DFT results

When Ge on Zn's site in MgZn7Se8 [F-43m] (an ordered alloy, on the 4b site with 4 Se neighbours at a mean 2.47 Å) is calculated with DD-RSH-CAM, the minimum Ge–Se interatomic distance in charge state +2 is 2.38 Å, the Ge off-site displacement, q = +2 is 0.00 Å, the minimum Ge–Se interatomic distance in charge state +1 is 2.52 Å, the Ge off-site displacement, q = +1 is 0.03 Å, the minimum Ge–Se interatomic distance in charge state 0 is 2.62 Å and the Ge off-site displacement, q = 0 is 0.16 Å.